Simulation summary

a-InZnO (In:Zn = 2:1), In atom (with a share of the trapped electrons; neighbours O at 2.09, 2.20, 2.20 and 2.46 Å; nearest metal In at 3.13 Å; 1.71 Å from the defect) at an O vacancy (charge 0; the missing O was bonded to 3 In and 1 Zn; nearest metals In at 1.7 Å, In at 2.2 Å, Zn at 2.3 Å, In at 2.7 Å and Zn at 3.4 Å) by HSE06 ΔSCF on r2SCAN geometries (remark: not checked against measurements; a learned potential made the glass; it may ionize in a larger cell) -> In 3d core-level binding energy shift relative to the In average in the defect-free film -0.78 eV
amorphous InGaZnO4, In atom (with a share of the trapped electrons; neighbours O at 2.14, 2.18, 2.30 and 2.32 Å; nearest metal Ga at 2.61 Å; 1.52 Å from the defect) at an O vacancy with one H 2.6 Å away (charge -1; as H on metal; the missing O was bonded to 1 In, 1 Ga and 1 Zn; the metals nearest to the vacant site are In at 1.5 Å, Ga at 1.6 Å, Ga at 2.6 Å, Ga at 3.5 Å and Ga at 3.6 Å) by HSE06 ΔSCF on r2SCAN geometries (remark: not checked against measurements; a learned potential made the glass; the structure isn't a minimum in HSE06; metals trap two of the electrons, and in HSE06 such forms are almost never as stable as charge +1; without the cell's charged background, about 0.2 eV higher per unit of positive charge) -> In 3d core-level binding energy shift relative to the In average in the defect-free film -0.53 eV
zinc-blende InP in F-43m, P on In's site next to Sn on In's site, charge +1, atom: In with 4 P at 2.54 to 2.62 Å, 4.1 Å from the defect by HSE06 ΔSCF on r2SCAN geometries (remark: such values missed their lab check, which had only other elements; one k-point can split like atoms by about 0.3 eV) -> change in indium 3d binding energy from its perfect-crystal value 0.40 eV
amorphous In₂O₃ (a-In₂O₃), In atom (neighbours O at 2.06, 2.08 and 2.14 Å; H at 1.82 Å; nearest metal In at 3.33 Å; 1.82 Å from the defect) at an O vacancy holding two H (charge 0; as two H on metals; the missing O was bonded to 3 In; nearest metals In at 2.2 Å, In at 2.3 Å, In at 2.4 Å, In at 3.2 Å and In at 3.2 Å) by LAK ΔSCF on r2SCAN geometries (remark: not checked against measurements; a learned potential made the glass) -> In 3d core-level binding energy shift relative to the In average in the defect-free film 0.17 eV
a-InGaO (In:Ga = 1:1), In atom (neighbours O at 2.15, 2.15, 2.16, 2.26, 2.30 and 2.37 Å; nearest metal Ga at 3.04 Å; 3.56 Å from the defect) at interstitial H (charge +1; as a hydroxyl; nearest metals Ga at 2.4 Å, Ga at 2.4 Å, In at 2.8 Å, In at 2.9 Å and Ga at 3.0 Å) by r2SCAN ΔSCF (remark: not checked against measurements; a learned potential made the glass; includes a lasting rearrangement of the glass; without the cell's charged background, about 0.2 eV higher per unit of positive charge) -> In 3d core-level binding energy shift relative to the In average in the defect-free film 0.46 eV
amorphous In-Ga oxide (In:Ga = 2:1), In atom (neighbours O at 2.13, 2.16, 2.19 and 2.20 Å; H at 1.83 Å; nearest metal Ga at 3.04 Å; 1.82 Å from the defect) at an O vacancy holding one H (charge -1; as H on metal; the missing O was bonded to 4 In; nearest metals In at 2.0 Å, In at 2.2 Å, In at 2.4 Å, In at 2.6 Å and Ga at 3.4 Å) by LAK ΔSCF on r2SCAN geometries (remark: not checked against measurements; a learned potential made the glass; it may ionize in a larger cell; metals trap two of the electrons, and in HSE06 such forms are almost never as stable as charge +1; includes a lasting rearrangement of the glass; without the cell's charged background, about 0.2 eV higher per unit of positive charge) -> In 3d core-level binding energy shift relative to the In average in the defect-free film 0.62 eV
amorphous In-Ga-Zn oxide (In:Ga:Zn = 4:1:1), metal with a share of the trapped electrons at an O vacancy holding one H (charge -1; with two electrons trapped on metals) by LAK ΔSCF on r2SCAN geometries (remark: not checked against measurements; a learned potential made the glass; without the cell's charged background, about 0.2 eV higher per unit of positive charge; most sites may ionize in a larger cell; some sites aren't minima in HSE06; some sites include a lasting rearrangement of the glass; most sites are probably less stable than at charge +1) -> In 3d BE shift vs. the defect-free film's In mean (average of the 5 sites with 3 O as bonded neighbors) -0.22 eV, In 3d BE shift vs. the defect-free film's In mean (average of the 18 sites with 4 O as bonded neighbors) -0.35 eV, In 3d XPS binding energy shift from the indium average of the defect-free film, mean of the 4 sites coordinated to 4 O and 1 H -0.21 eV, In 3d BE shift vs. the defect-free film's In mean (average of the 4 sites with 5 O as bonded neighbors) -0.22 eV
beta-Ga2O3 in C2/m, In on Ga's site next to interstitial Ga, charge +3, on the Ga site with 4 O at 1.84 to 1.87 Å and the Ga site with 6 O at 1.94 to 2.07 Å, atom: In with 6 O at 2.08 to 2.22 Å, part of the defect by r2SCAN ΔSCF (remark: such values missed their lab check, which had only other elements) -> In 3d XPS chemical shift vs. In on the Ga site (q = 0) 1.18 eV, initial-state component of the In 3d XPS chemical shift, referenced to indium substituting for gallium in the 0 charge state 1.19 eV, final-state screening term in ΔEB(In 3d) relative to In_Ga(q = 0) -0.01 eV
amorphous In-Zn oxide (In:Zn = 1:5), In atom (with a share of the trapped electrons; neighbours O at 2.13, 2.22, 2.29 and 2.34 Å; nearest metal Zn at 2.55 Å; 1.93 Å from the defect) at an O vacancy with one H 4.0 Å away (charge -1; as H on metal; the missing O was bonded to 4 Zn; the metals nearest to the vacant site are In at 1.9 Å, Zn at 2.0 Å, Zn at 2.0 Å, Zn at 2.0 Å and In at 3.2 Å) by r2SCAN ΔSCF (remark: not checked against measurements; a learned potential made the glass; it may ionize in a larger cell; metals trap two of the electrons, and in HSE06 such forms are almost never as stable as charge +1; without the cell's charged background, about 0.2 eV higher per unit of positive charge) -> In 3d core-level binding energy shift relative to the In average in the defect-free film -0.43 eV
amorphous oxide with a metal composition of In:Ga:Zn = 3:2:1, In atom (neighbours O at 2.12, 2.13, 2.13, 2.17 and 2.18 Å; nearest metal Zn at 2.99 Å; 2.37 Å from the defect) at an O vacancy (charge +2; the missing O was bonded to 2 In and 1 Ga; nearest metals Ga at 2.1 Å, In at 2.4 Å, In at 2.4 Å, In at 3.5 Å and Ga at 3.7 Å) by r2SCAN ΔSCF (remark: not checked against measurements; a learned potential made the glass; without the cell's charged background, about 0.2 eV higher per unit of positive charge) -> In 3d core-level binding energy shift relative to the In average in the defect-free film 0.17 eV
amorphous In-Ga-Zn oxide (In:Ga:Zn = 1:4:1), In atom (neighbours O at 2.07, 2.09, 2.15, 2.25, 2.30, 2.35 and 2.50 Å; nearest metal Ga at 3.00 Å), defect-free, quenched sample 5 by r2SCAN ΔSCF (remark: not checked against measurements; a learned potential made the glass) -> In 3d core-level binding energy shift relative to the In average in the defect-free film -0.50 eV
amorphous oxide with a metal composition of In:Ga:Zn = 5:1:3, metal with a share of the trapped electrons at an O vacancy (charge 0) by r2SCAN ΔSCF (remark: not checked against measurements; a learned potential made the glass; some sites may ionize in a larger cell; some sites aren't minima in HSE06) -> In 3d BE shift vs. the defect-free film's In mean (average of the 9 sites with 5 O as bonded neighbors) -0.35 eV, mean Zn 2p core-level binding-energy shift over 8 Zn sites (relative to the Zn mean in the defect-free film) 0.09 eV, Zn 2p BE shift vs. the defect-free film's Zn mean (lowest of 8 Zn sites) -0.15 eV, Zn 2p core-level binding energy shift relative to the Zn average in the defect-free film (maximum over 8 sites where the atom is Zn) 0.48 eV, 1-sigma scatter of the Zn 2p core-electron binding energy shift (ΔCEBE) across 8 sites where the atom concerned is zinc 0.20 eV
a-InGaO (In:Ga = 1:2), In atom (with a share of the trapped electrons; neighbours O at 2.08, 2.12 and 2.17 Å; nearest metal Ga at 2.51 Å; 5.37 Å from the defect) at an O vacancy holding one H (charge -1; as H on metal; the missing O was bonded to 3 Ga; nearest metals Ga at 1.6 Å, Ga at 2.1 Å, Ga at 2.9 Å, In at 3.1 Å and In at 3.4 Å) by HSE06 ΔSCF on r2SCAN geometries (remark: not checked against measurements; a learned potential made the glass; metals trap two of the electrons, and in HSE06 such forms are almost never as stable as charge +1; includes a lasting rearrangement of the glass; without the cell's charged background, about 0.2 eV higher per unit of positive charge) -> In 3d core-level binding energy shift relative to the In average in the defect-free film -0.12 eV
a-InZnO (In:Zn = 5:1), In atom (with a share of the trapped electrons; neighbours O at 2.12, 2.15 and 2.18 Å; nearest metal Zn at 2.76 Å; 1.23 Å from the defect) at an O vacancy (charge 0; the missing O was bonded to 2 In and 1 Zn; nearest metals In at 1.2 Å, In at 2.1 Å, Zn at 2.2 Å, Zn at 3.1 Å and In at 3.4 Å) by LAK ΔSCF on r2SCAN geometries (remark: not checked against measurements; a learned potential made the glass) -> In 3d core-level binding energy shift relative to the In average in the defect-free film -0.04 eV
amorphous oxide with a metal composition of In:Ga:Zn = 2:1:3, In atom (neighbours O at 2.09, 2.10, 2.12, 2.20 and 2.25 Å; nearest metal Zn at 3.11 Å), quenched, defect-free, sample ID 6 by LAK ΔSCF on r2SCAN geometries (remark: not checked against measurements; a learned potential made the glass) -> In 3d core-level binding energy shift relative to the In average in the defect-free film 0.23 eV
amorphous In-Ga-Zn oxide (In:Ga:Zn = 2:1:2), In atom (with a share of the trapped electrons; neighbours O at 2.10, 2.24, 2.28 and 2.46 Å; nearest metal Ga at 2.62 Å; 2.2 Å from the defect) at an O vacancy holding one H (charge -1; as H on metal; the missing O was bonded to 3 In and 1 Ga; nearest metals Ga at 1.8 Å, In at 2.2 Å, In at 2.4 Å, In at 2.5 Å and Ga at 3.4 Å) by r2SCAN ΔSCF (remark: not checked against measurements; a learned potential made the glass; it may ionize in a larger cell; metals trap two of the electrons, and in HSE06 such forms are almost never as stable as charge +1; without the cell's charged background, about 0.2 eV higher per unit of positive charge) -> In 3d core-level binding energy shift relative to the In average in the defect-free film -0.40 eV
amorphous oxide with a metal composition of In:Ga:Zn = 2:3:1, In atom (with a share of the trapped electrons; neighbours O at 2.05, 2.13 and 2.18 Å; nearest metal Ga at 2.58 Å; 2.48 Å from the defect) at an O vacancy holding one H (charge -1; as H on metal; the missing O was bonded to 3 In; nearest metals In at 1.8 Å, In at 2.3 Å, In at 2.5 Å, Zn at 2.9 Å and Ga at 3.0 Å) by LAK ΔSCF on r2SCAN geometries (remark: not checked against measurements; a learned potential made the glass; metals trap two of the electrons, and in HSE06 such forms are almost never as stable as charge +1; without the cell's charged background, about 0.2 eV higher per unit of positive charge) -> In 3d core-level binding energy shift relative to the In average in the defect-free film -0.53 eV
a-InZnO (In:Zn = 1:1), In atom (neighbours O at 2.11, 2.12, 2.15 and 2.15 Å; H at 1.88 Å; nearest metal In at 3.19 Å; 1.88 Å from the defect) at interstitial H (charge -1; as H on metal; nearest metals In at 1.9 Å, In at 2.0 Å, In at 2.6 Å, In at 3.2 Å and In at 3.5 Å) by r2SCAN ΔSCF (remark: not checked against measurements; a learned potential made the glass; usually not the lowest form at this charge; without the cell's charged background, about 0.2 eV higher per unit of positive charge) -> In 3d core-level binding energy shift relative to the In average in the defect-free film -0.03 eV
amorphous oxide with a metal composition of In:Ga:Zn = 3:1:1, In atom (with a share of the trapped electrons; neighbours O at 2.09, 2.14 and 2.15 Å; nearest metal In at 2.89 Å; 2.1 Å from the defect) at an O vacancy holding one H (charge -1; as H on metal; the missing O was bonded to 4 In; nearest metals In at 2.1 Å, In at 2.1 Å, In at 2.5 Å, In at 2.6 Å and In at 2.8 Å) by LAK ΔSCF on r2SCAN geometries (remark: not checked against measurements; a learned potential made the glass; it may ionize in a larger cell; metals trap two of the electrons, and in HSE06 such forms are almost never as stable as charge +1; without the cell's charged background, about 0.2 eV higher per unit of positive charge) -> In 3d core-level binding energy shift relative to the In average in the defect-free film -0.93 eV
amorphous oxide with a metal composition of In:Ga:Zn = 10:1:1, In atom (neighbours O at 2.15, 2.17, 2.22 and 2.43 Å; H at 1.73 Å; nearest metal Ga at 3.17 Å; 1.73 Å from the defect) at an O vacancy holding two H (charge 0; as two H on metals; the missing O was bonded to 3 In and 1 Ga; nearest metals Ga at 1.8 Å, In at 2.3 Å, In at 2.4 Å, In at 2.5 Å and In at 3.6 Å) by LAK ΔSCF on r2SCAN geometries (remark: not checked against measurements; a learned potential made the glass; includes a lasting rearrangement of the glass) -> In 3d core-level binding energy shift relative to the In average in the defect-free film 0.38 eV